crystal & symmetry & functional & volume [Å³ per atom] \\
\hline
TiTeSe2S2 & P-1 & r2SCAN+D3(BJ) & 23.5 \\